First-principles data

Compound & Space group & Method & V/N [Å³/atom] \\
\hline
Nb2AlC MAX phase & P63/mmc & PBEsol & 14.3 \\
monoclinic MgCdS2 & Cm, No. 8 & LDA & 23.5 \\
tetragonal CaB2C2 & I4/mcm, No. 140 & PBE & 10.7 \\
monoclinic potassium hydrogen sulfide & P21/m, No. 11 & PBEsol & 22.1 \\